First-principles data

compound, space group, system, theory, remark, result
MgO, -, "S dopant on an O site, charge 0, atom: Mg with 5 O at 1.97 to 2.15 Å and 1 S at 2.28 Å, 2.3 Å from the defect", r2SCAN meta-GGA, -, Bader charge of Mg (ground state) 1.65 e; change in the Bader charge of Mg (from the perfect crystal) -0.02 e
an extra Mg atom in amorphous GeO2, -, "charge +2, mean over cells", r2SCAN meta-GGA, a learned potential made the glass, Bader charge of Mg (at the start of migration) 1.78 e; net spin moment (at the start of migration) 0 μB; distance from Mg to its nearest atom (at the start of migration) 2.01 Å; strain energy of the glass (at the start of migration) 1.75 eV
"clean (010)-oriented NiSi surface (Pnma convention, b shorter than a and c)", -, "Mg atom (in C5H5Mg; bonded to 5 C, and to 2 Ni of the surface) of reacted MgCp2 (split into C5H5Mg (on Ni) and C5H5 (on Ni and Si)), areal coverage of 0.89 per square nanometer", r2SCAN on r2SCAN+rVV10 geometries, "the thin slab distorts; the surface is metastable, as it has a lower form; other products may be lower", "Bader charge of Mg (ground state) 1.57 e; Bader charge of Mg (with the core hole, counting its charge) 1.39 e; adsorbate's gain of Bader electrons with the core hole (which overstates the charge transfer) 1.10"
Rh, Fm-3m, "(111) cleavage with Mg replacing Rh atoms at the fracture plane, Mg coverage 4.0 atoms nm⁻² or 1 per 4 primitive 1×1 cells, no net cell charge, cleavage through a 2.19 Å interlayer gap, Mg on the relaxed free surface after separation", r2SCAN meta-GGA, -, Bader charge of Mg 1.51 e; shortest Mg-Rh distance 2.707 Å; height of Mg above the outermost host atom 0.33 Å